[HSE06] W substituting for In, with H added, near the a-HfO2/a-In3GaZn2O8 interface, 1.3 Å into the amorphous In3GaZn2O8 from interface 1 (remark: one site in one model; includes a wider rearrangement of the stack; its depth differs with its charge; not checked against measurements): E_b (positive if bound) vs. interstitial H 6.3 Å into amorphous In3GaZn2O8, E_F at the valence band maximum of amorphous In3GaZn2O8 = -0.07 eV, H binding energy relative to interstitial H 6.3 Å into a-In3GaZn2O8, positive if bound, E_F at midgap of a-In3GaZn2O8 = -0.07 eV, H binding energy relative to interstitial H 6.3 Å into a-In3GaZn2O8, positive if bound, E_F at the CBM of a-In3GaZn2O8 = -0.07 eV